Computed values

antiperovskite Ca3SnO (Pm-3m) / r2SCAN / bulk modulus K: 60 GPa
YPtGe (I41md) / r2SCAN / cell volume per atom: 20.9 Å^3/atom
AgN2O4 (C2/m) / r2SCAN / crystal density: 3.20 g/cc / energy above the convex hull of competing phases: 106 meV/atom / energy of cohesion: 3.55 eV per atom
EuIBr (P3m1) / r2SCAN+U, with Eu²⁺ and U = 5 eV / energy gap Eg including the 4f states at the r2SCAN+U level: 3.16 eV
Ni4LuGeB (F-43m) / r2SCAN / net magnetization: 0.00 μB per atom
Rb5K3O4 (Pm) / r2SCAN / formation energy from the elements: -1.09 eV per atom
LuSF (P4/nmm) / HSE06 / calculated bandgap energy: 2.33 eV
Mn6Li5N6 (C222) / r2SCAN / cell volume per atom: 10.9 Å^3/atom
Mg5N2TeCl2 (I4/mmm) / a learned potential, on a structure that the potential relaxed and DFT didn't / MLIP-relaxed volume (no DFT relaxation): 17.56 Å^3/atom / formation energy from a machine-learning potential on its own relaxed structure without DFT relaxation: -1.244 eV per atom / MLP-predicted formation energy with respect to competing phases for a structure relaxed by the MLP only, without DFT: 90 meV/atom
ThSeS (P-62m) / r2SCAN+rVV10 / first-step mass loss due to Se release: 23.0 %
YLaCl3 (C2/m) / HSEsol / cell volume per atom: 27.8 Å^3/atom
ordered Ba0.5Sr0.5I2 (P21/m) / HSEsol / calculated smallest direct band-gap energy Eg,dir: 4.56 eV / calculated band gap with SOC: 4.29 eV / crystal density: 4.54 g/cc / energy above the convex hull of competing phases: 11 meV/atom
CuCo4La (P-6m2) / PBE / largest local moment: 1.46 μB / Js: 0.68 T / Fermi-level spin polarization magnitude: 69 % / E(lowest non-FM order) − E(FM): 55 meV per magnetic atom
LuTiGe (I4/mmm) / r2SCAN / formation energy from the elements: -0.77 eV per atom
CrMnI4 (P-1) / r2SCAN+U / calculated bandgap energy: 1.08 eV
TaLi3Te4 (P-43m) / r2SCAN / crystal density: 4.04 g/cc / energy above the convex hull of competing phases: 37 meV/atom / energy of cohesion: 3.52 eV per atom